Computed values

4H-SiC in P6<sub>3</sub>mc, No. 186, Au<sub>Si</sub> defect, 4H polytype, charge -1, spin 1, on the hexagonal site of Si, about Cs symmetry, nucleus: C with 4 Si at 1.87 to 1.89 Å, 4.78 Å from the atom with the most spin, mean of 2 alike | DFT-HSE06 (remark: the ground state is unsure) | A(¹³C) principal value (smallest in magnitude): 6.87 MHz | intermediate-magnitude principal value of the ¹³C hyperfine tensor: 6.96 MHz | ¹³C hyperfine tensor eigenvalue with the largest absolute value: 12.0 MHz | core-polarization contribution to the ¹³C isotropic hyperfine coupling constant: -1.61 MHz